First-principles data

According to DFT-HSE06, a F–H defect pair (F_O–Hᵢ) in monoclinic HfO₂ in P2₁/c (charge -1, spin 1/2, on the O site with 3 Hf at a mean 2.08 Å, about C1 symmetry, nucleus: Hf with 7 O at 2.05 to 2.22 Å, 4.08 Å from the atom with the most spin) (remark: hardly checked against measurements for such a metal; this charge is never the stable one; the orbital term is left out, and may be large; the isotropic part lacks core polarization) has an isotropic hyperfine coupling constant of ¹⁷⁷Hf of 20.5 MHz and an axial part (A∥ − A_iso)/2 of the ¹⁷⁷Hf hyperfine tensor of -0.83 MHz.